First-principles data

| compound | space group | system | method | remark | result | experiment |
|---|---|---|---|---|---|---|
| monoclinic Cu₂SiS₃ | - | - | PET-MAD-S 1.6 (machine-learned potential) | - | cell volume per atom 17 Å^3/atom | - |
| iron boride (Fe₂B) | C2/m | - | r2SCAN+rVV10 | - | formation energy per atom -0.2 eV per atom | Fe2B (I4/mcm): formation enthalpy -71 kJ/mol |
| Sr2CaAg3 | P4/mmm | - | SevenNet-0 (machine-learned potential) | without LO-TO splitting | ω_max(Γ) 146 1/cm | - |
| ZrSnS2Se2 | Pm | - | B1WC | doubtful: the step to a band edge, which was taken from another method's bands, may not hold here | calculated direct band gap 1.123 eV | - |
| strontium chromium oxide (SrCrO₄) | I4₁/amd | - | r²SCAN | - | mass density 3.618 g/cm^3; nearest-neighbor distance averaged over all atoms 1.804 angstrom; unit-cell edge length a 7.559 angstrom; c-axis lattice parameter 6.543 angstrom; ⟨d⟩ from the Sr site to its 8 NNs 2.582 angstrom | SrCrO4 (monoclinic, P21/c): density 3.895 g/cm³ (288 K) |
| Zn₂Cd₂S₃Te | P3m1 | on the lattice of Mg2Zn2S3Te | r²SCAN | - | nearest-neighbor distance averaged over all atoms 2.418 angstrom; ⟨d⟩ from the Cd site to its 4 NNs 2.567 angstrom | - |
| TiTaGaC | P-3m1 | +3% biaxial strain in the (0001) plane | GAM | - | DOS within ~0.2 eV of EF 0.307 states/eV per atom; energy relative to the unstrained structure 26.02 meV/atom; average of the two in-plane principal stresses (tension taken as positive) 9.939 GPa | - |
| AlGa2PAs2 | I-4m2 | - | SevenNet-l3i5 (machine-learned potential) | - | B0 67 GPa | - |
| PbNa₂GeS₄ | I4̄2m | - | r2SCAN+rVV10+SOC | - | cell volume per atom 24 Å^3/atom | - |
| potassium rhodium selenide (KRhSe₂) | R3̄m | - | GGA-PBEsol | doubtful | static dielectric constant ε0 15 | - |
| Ta₄As₃P₅ | P1 | - | r²SCAN | - | B0 161 GPa | - |
| SrCu2Te2 | I4/mmm | +1.2% uniaxial strain along [100] | GGA-PBEsol | - | energy relative to the unstrained structure 0.895 meV/atom; longitudinal stress in uniaxial tension (+) or compression (−) 1.073 GPa | - |
| Zr-Cu-Hg compound Zr₂CuHg | P4/mmm | - | HSE | - | lowest ω_opt(Γ) (< 0 if imaginary) 80.75 1/cm | - |
| hafnium boride (HfB) | Cmcm | - | GGA-PBEsol | without LO-TO splitting | ω_max(Γ) 629 1/cm | - |
| atokite (SnPd₃) | - | +1.2% biaxial strain in the (001) plane | r²SCAN | - | energy relative to the unstrained structure 2.769 meV/atom; average of the two in-plane principal stresses (tension taken as positive) 2.320 GPa | - |
| barium nickel oxide (Ba₃NiO₄) | R3̄c | +2.4% uniaxial strain along [11-20] | GGA-PBEsol | - | net spin moment 0.2 μB per atom | - |